Computed values

r2SCAN predicts that Be8HfTi3 (space group Fmmm, #69) has a density of 4.620 g/cm³, a mean distance to the nearest neighbour of 2.277 Å, a lattice constant a of 5.905 Å, a lattice constant b of 7.459 Å, a lattice constant c of 12.87 Å and a mean distance from the Ti site to its 12 nearest neighbours of 2.596 Å. PBEsol gives Ni2SnCuIn2 (space group P3m1, #156) a density of 8.359 g/cm³, a mean distance to the nearest neighbour of 2.525 Å, a lattice constant a of 4.076 Å, a lattice constant c of 7.309 Å and a mean distance from the Sn site to its 14 nearest neighbours of 3.185 Å. r2SCAN gives Sc2Si3Ge (space group Pm) a density of 3.958 g/cm³, a mean distance to the nearest neighbour of 2.588 Å, a lattice constant a of 3.784 Å, a lattice constant b of 3.693 Å, a lattice constant c of 7.646 Å and a β of the conventional cell of 104.3 °. r2SCAN gives K2MnFeC6N6 (space group Fm-3m, #225) a density of 2.010 g/cm³, a mean distance to the nearest neighbour of 1.595 Å, a lattice constant a of 10.45 Å and a mean distance from the K site to its 24 nearest neighbours of 3.743 Å. HSE06 gives Cs2NaRhF6 (space group Fm-3m, #225) a density of 4.932 g/cm³, a mean distance to the nearest neighbour of 2.260 Å, a lattice constant a of 8.798 Å and a mean distance from the Na site to its 6 nearest neighbours of 2.404 Å. rVV10 gives Pt2NbS6 (space group C2/m, #12) a density of 6.031 g/cm³, a mean distance to the nearest neighbour of 2.443 Å, a lattice constant a of 11.58 Å, a lattice constant b of 3.572 Å, a lattice constant c of 9.969 Å and a β of the conventional cell of 115.5 °. r2SCAN+D3(BJ) predicts that perchlorobenzene (C6Cl6) (space group P21/c, #14) has a density of 2.088 g/cm³, a mean distance to the nearest neighbour of 1.554 Å, a lattice constant a of 7.969 Å, a lattice constant b of 5.075 Å, a lattice constant c of 11.74 Å and a β of the conventional cell of 107.5 °. rev-vdW-DF2 predicts that SnZrVS6 (space group P3m1) has a density of 4.008 g/cm³, a mean distance to the nearest neighbour of 2.512 Å, a lattice constant a of 3.554 Å, a lattice constant c of 17.17 Å and a mean distance from the Sn site to its 6 nearest neighbours of 2.558 Å. r2SCAN+D3(BJ) gives GaSb3S3Te3 (space group Pm, #6) a density of 5.523 g/cm³, a mean distance to the nearest neighbour of 2.689 Å, a lattice constant a of 6.966 Å, a lattice constant b of 3.937 Å, a lattice constant c of 10.29 Å and a β of the conventional cell of 103.0 °. r2SCAN gives Cs2PtBi2 (space group Cmcm, #63) a density of 6.951 g/cm³, a mean distance to the nearest neighbour of 3.121 Å, a lattice constant a of 7.724 Å, a lattice constant b of 15.14 Å, a lattice constant c of 7.180 Å and a mean distance from the Bi site to its 3 nearest neighbours of 2.830 Å. r2SCAN predicts that Ca3Au2AgAl3 (space group P-62m, #189) has a density of 6.020 g/cm³, a mean distance to the nearest neighbour of 2.849 Å, a lattice constant a of 7.167 Å, a lattice constant c of 4.359 Å and a mean distance from the Al site to its 4 nearest neighbours of 2.781 Å. r2SCAN predicts that CoAgAl6 (space group P-6m2, #187) has a density of 4.381 g/cm³, a mean distance to the nearest neighbour of 2.469 Å, a lattice constant a of 4.276 Å, a lattice constant c of 7.868 Å and a mean distance from the Ag site to its 11 nearest neighbours of 2.736 Å. HSE06 gives BaTl2Se2O8 (space group R-3m) a density of 5.970 g/cm³, a mean distance to the nearest neighbour of 1.903 Å, a lattice constant a of 5.929 Å, a lattice constant c of 22.80 Å and a mean distance from the Ba site to its 6 nearest neighbours of 2.767 Å. PBEsol predicts that DyCu2Ga2 (space group I4/mmm) has a density of 8.505 g/cm³, a mean distance to the nearest neighbour of 2.556 Å, a lattice constant a of 4.135 Å, a lattice constant c of 9.799 Å and a mean distance from the Ga site to its 5 nearest neighbours of 2.412 Å. r2SCAN predicts that SrCoS2 (space group P4/nmm, #129) (remark: doubtful: the cells may be in different spin or electronic states, so their differences needn't come from the stated change) has a density of 4.499 g/cm³, a mean distance to the nearest neighbour of 2.440 Å, a lattice constant a of 4.234 Å, a lattice constant c of 8.675 Å and a mean distance from the Sr site to its 14 nearest neighbours of 3.306 Å. PBEsol gives sodium trifluorozincate (NaZnF3) (space group R3c, #161) a density of 4.006 g/cm³, a mean distance to the nearest neighbour of 2.060 Å, a lattice constant a of 5.489 Å, a lattice constant c of 13.86 Å and a mean distance from the Zn site to its 6 nearest neighbours of 2.035 Å.